Computed values

YPd2Ag (space group Fm-3m)
functional: DFT-r2SCAN
unscreened plasma frequency: 6.11 eV
r.m.s. Fermi speed: 7.35 ×10⁵ m/s
bulk resistivity × electron mean free path: 10.0 ×10⁻¹⁶ Ω m²

Sc₆Pt₂O (space group P2₁/c)
functional: DFT-r2SCAN
unscreened plasma frequency: 1.18 eV
r.m.s. Fermi speed: 1.92 ×10⁵ m/s
bulk resistivity × electron mean free path: 71.7 ×10⁻¹⁶ Ω m²
plasma frequency along the direction where it is lowest: 0.89 eV
ω_p,max: 1.39 eV
ρ × λ (best axis): 53.5 ×10⁻¹⁶ Ω m²

MgCrAu₆ (space group P4/mmm)
functional: DFT-r2SCAN
unscreened plasma frequency: 6.43 eV
r.m.s. Fermi speed: 9.06 ×10⁵ m/s
bulk resistivity × electron mean free path: 11.2 ×10⁻¹⁶ Ω m²
plasma frequency along the direction where it is lowest: 6.30 eV
ω_p,max: 6.69 eV
ρ × λ (best axis): 10.4 ×10⁻¹⁶ Ω m²

CaZn₃Al₂ (space group Cmcm)
functional: DFT-r2SCAN
unscreened plasma frequency: 4.13 eV
r.m.s. Fermi speed: 7.52 ×10⁵ m/s
bulk resistivity × electron mean free path: 22.6 ×10⁻¹⁶ Ω m²
plasma frequency along the direction where it is lowest: 2.68 eV
ω_p,max: 4.90 eV
ρ × λ (best axis): 16.2 ×10⁻¹⁶ Ω m²

SrLa₄In₅ (space group P4/mmm)
functional: DFT-r2SCAN
unscreened plasma frequency: 3.15 eV
r.m.s. Fermi speed: 5.00 ×10⁵ m/s
bulk resistivity × electron mean free path: 29.6 ×10⁻¹⁶ Ω m²
plasma frequency along the direction where it is lowest: 2.58 eV
ω_p,max: 3.40 eV
ρ × λ (best axis): 24.0 ×10⁻¹⁶ Ω m²

NbCoGa (space group P6₃/mmc)
functional: DFT-r2SCAN
unscreened plasma frequency: 3.78 eV
r.m.s. Fermi speed: 3.66 ×10⁵ m/s
bulk resistivity × electron mean free path: 13.5 ×10⁻¹⁶ Ω m²
plasma frequency along the direction where it is lowest: 3.03 eV
ω_p,max: 4.95 eV
ρ × λ (best axis): 8.80 ×10⁻¹⁶ Ω m²

HfZr₂Pd (space group P4/mmm)
functional: DFT-r2SCAN
unscreened plasma frequency: 3.89 eV
r.m.s. Fermi speed: 3.78 ×10⁵ m/s
bulk resistivity × electron mean free path: 13.0 ×10⁻¹⁶ Ω m²
plasma frequency along the direction where it is lowest: 3.66 eV
ω_p,max: 4.00 eV
ρ × λ (best axis): 12.6 ×10⁻¹⁶ Ω m²

LaMnPt₂ (space group R3̄m)
functional: DFT-r2SCAN
unscreened plasma frequency: 3.41 eV
r.m.s. Fermi speed: 5.20 ×10⁵ m/s
bulk resistivity × electron mean free path: 23.4 ×10⁻¹⁶ Ω m²
plasma frequency along the direction where it is lowest: 2.80 eV
ω_p,max: 3.68 eV
ρ × λ (best axis): 20.2 ×10⁻¹⁶ Ω m²

Cu₂Ag₇ (space group C2/m)
functional: DFT-r2SCAN
unscreened plasma frequency: 8.22 eV
r.m.s. Fermi speed: 12.4 ×10⁵ m/s
bulk resistivity × electron mean free path: 9.39 ×10⁻¹⁶ Ω m²
plasma frequency along the direction where it is lowest: 7.99 eV
ω_p,max: 8.44 eV
ρ × λ (best axis): 9.02 ×10⁻¹⁶ Ω m²

Ac₂Ag₂In (space group Cmmm)
functional: DFT-r2SCAN
unscreened plasma frequency: 3.55 eV
r.m.s. Fermi speed: 4.99 ×10⁵ m/s
bulk resistivity × electron mean free path: 20.9 ×10⁻¹⁶ Ω m²
plasma frequency along the direction where it is lowest: 3.08 eV
ω_p,max: 4.06 eV
ρ × λ (best axis): 16.9 ×10⁻¹⁶ Ω m²

CaCo₂SiP (space group I4mm)
functional: DFT-r2SCAN
unscreened plasma frequency: 3.45 eV
r.m.s. Fermi speed: 3.72 ×10⁵ m/s
bulk resistivity × electron mean free path: 16.1 ×10⁻¹⁶ Ω m²
plasma frequency along the direction where it is lowest: 3.31 eV
ω_p,max: 3.73 eV
ρ × λ (best axis): 15.1 ×10⁻¹⁶ Ω m²

YCuO3 (space group P63cm)
functional: DFT-r2SCAN
unscreened plasma frequency: 0.52 eV
r.m.s. Fermi speed: 0.96 ×10⁵ m/s
bulk resistivity × electron mean free path: 192 ×10⁻¹⁶ Ω m²
plasma frequency along the direction where it is lowest: 0.22 eV
ω_p,max: 0.62 eV
ρ × λ (best axis): 139 ×10⁻¹⁶ Ω m²

Zr₂MoGa₂ (space group P4/mbm)
functional: DFT-r2SCAN
unscreened plasma frequency: 3.92 eV
r.m.s. Fermi speed: 4.35 ×10⁵ m/s
bulk resistivity × electron mean free path: 14.3 ×10⁻¹⁶ Ω m²
plasma frequency along the direction where it is lowest: 3.53 eV
ω_p,max: 4.60 eV
ρ × λ (best axis): 10.7 ×10⁻¹⁶ Ω m²

CaCu₂Ga₂ (space group I4/mmm)
functional: DFT-r2SCAN
unscreened plasma frequency: 6.46 eV
r.m.s. Fermi speed: 7.84 ×10⁵ m/s
bulk resistivity × electron mean free path: 9.84 ×10⁻¹⁶ Ω m²
plasma frequency along the direction where it is lowest: 6.31 eV
ω_p,max: 6.74 eV
ρ × λ (best axis): 9.69 ×10⁻¹⁶ Ω m²

PtAuZn₂ (space group P4/mmm)
functional: DFT-r2SCAN
unscreened plasma frequency: 7.64 eV
r.m.s. Fermi speed: 10.5 ×10⁵ m/s
bulk resistivity × electron mean free path: 10.2 ×10⁻¹⁶ Ω m²
plasma frequency along the direction where it is lowest: 6.76 eV
ω_p,max: 9.14 eV
ρ × λ (best axis): 8.16 ×10⁻¹⁶ Ω m²

Ti₃VSe₆ (space group R3̄)
functional: DFT-r2SCAN
unscreened plasma frequency: 1.94 eV
r.m.s. Fermi speed: 2.50 ×10⁵ m/s
bulk resistivity × electron mean free path: 34.8 ×10⁻¹⁶ Ω m²
plasma frequency along the direction where it is lowest: 0.79 eV
ω_p,max: 2.31 eV
ρ × λ (best axis): 25.0 ×10⁻¹⁶ Ω m²